Computed values

clean W(110) surface, reaction Hf(NEtMe)4 → C12H31HfN4* + H* (by C-H scission; Hf(NEtMe)4 = tetrakis(ethylmethylamido)hafnium) at a full inhibitor layer of bis(dimethylamino)dimethylsilane (bound by SiMe2(NMe2)2 → SiC4H12N* + C2H6N*; 1.3 per nm²), surface cell area 1.48 nm²; r2SCAN+rVV10 (remark: not checked against measurements; an unconfirmed saddle); transition-state energy relative to the separated reactants: 0.84 eV; activation energy from the adsorbed state: 1.68 eV; ΔE‡ shift of the TS level by the inhibitor (inhibited − uninhibited, best site on each): 4.25 eV